DFT results

- amorphous InGaZnO4, Zn atom (bonded to 4 O; 3.57 Å from the defect) at an O vacancy holding one H (charge +1; as H on metal; the missing O was bonded to 1 Ga and 2 Zn; nearest metals Zn at 1.8 Å, Zn at 2.6 Å, Ga at 3.5 Å, Zn at 3.6 Å and Zn at 3.6 Å): LAK on r2SCAN geometries (remark: such values missed their lab check; a learned potential made the glass; includes a lasting rearrangement of the glass; the sign means little, as η is near 1) C_Q(⁶⁷Zn) -42.7 MHz